monoclinic K3PrP2O8 [#11] by r2SCAN meta-GGA => electrons per atom (filled shells, O 2p) 5.1, band centre from the valence band top (filled shells, O 2p) -2.42 eV
orthorhombic Sn5InLa2 [#55] by r2SCAN meta-GGA => colour CIELAB (L*) 87, colour CIELAB (a*) 0.00, colour CIELAB (b*) 4, colour CIELAB (C*) 4
monoclinic C5H14AsNO4 [#4] by r²SCAN+rVV10 => field gradient Vzz (As) -8.71 ×10²¹ V/m², field gradient's asymmetry (As) 0.44, quadrupole coupling size (As) 65.5 MHz, highest NQR line (As) 33.8 MHz, field gradient Vzz (N) -2.79 ×10²¹ V/m², field gradient's asymmetry (N) 0.90
rhombohedral ZnK4F6 [#167] by HSE06 hybrid DFT => theoretical band gap 7.30 eV